binary-encounter-Bethe (BEB) theory on Hartree-Fock orbitals with an ωB97M-V threshold predicts that gaseous InMePh (name: methyl(phenyl)indium) (remark: not checked against measurements) has an electron-impact TICS at 50 eV of 19.0 Å², an electron-impact TICS at 70 eV of 19.9 Å², an electron-impact TICS at 100 eV of 19.3 Å², an electron-impact TICS at 200 eV of 15.4 Å², an electron-impact TICS at 500 eV of 9.12 Å² and an electron-impact TICS at 1000 eV of 5.57 Å².
harmonic transition-state theory on optB88-vdW//rev-vdW-DF2 predicts that the reaction Ru(dmbd)(CO)3* → Ru(dmbd)(CO)2* + CO* on Ru(0001) precovered with 7.5 O per nm² (1.59 nm² cell, dmbd: 2,3-dimethylbutadiene) (remark: the same calculation in rev-vdW-DF2 missed its lab check on clean surfaces' barriers; an adsorbed state may be short-lived; may be too fast, as any rise to the separated fragments isn't counted) has a log₁₀ of the forward rate constant kf (s⁻¹) at 200 °C of 11.0, a log₁₀ of the forward rate constant kf (s⁻¹) at 300 °C of 11.5 and a log₁₀ of the forward rate constant kf (s⁻¹) at 400 °C of 11.9.
transition-state theory on r2SCAN+rVV10 predicts that butylamine adsorbed on methylated a-SiO2 (SiOCH model) with 2.8 Si-CH3 and 1.4 OH per nm² (A = 1.45 nm² per cell) (remark: not checked against measurements; one patch of a glass that a learned potential made; the slab may have a lower form) has an Arrhenius activation energy for molecular desorption (250 °C) of 0.95 eV, a base-10 logarithm of the Arrhenius A factor for non-dissociative desorption in s⁻¹ at 250 °C of 17.9, a base-10 logarithm of the rate constant for desorption of the intact molecule in s⁻¹ at 150 °C of 6.6, a base-10 logarithm of the rate constant for desorption of the intact molecule in s⁻¹ at 250 °C of 8.8, a base-10 logarithm of the rate constant for desorption of the intact molecule in s⁻¹ at 350 °C of 10.3 and a base-10 logarithm of the rate constant for desorption of the intact molecule in s⁻¹ at 450 °C of 11.3.
HISS gives Re on Si's site in 4H-SiC (P63mc) (on the quasi-cubic site of Si, net spin 2 μB at charge +1 and 1 μB at charge 0) (remark: such values missed their lab check) an E_rel (q = +1, from the q = 0 geometry) of 0.31 eV, a Huang–Rhys factor on the q = +1 potential energy surface, starting from the q = 0 structure of 6.8, an effective phonon energy ħΩ in charge state +1, along the +1/0 configuration coordinate of 36 meV, an E_rel (q = 0, from the q = +1 geometry) of 0.28 eV, a Huang–Rhys factor on the q = 0 potential energy surface, starting from the q = +1 structure of 6.4 and an effective phonon energy ħΩ in charge state 0, along the +1/0 configuration coordinate of 34 meV.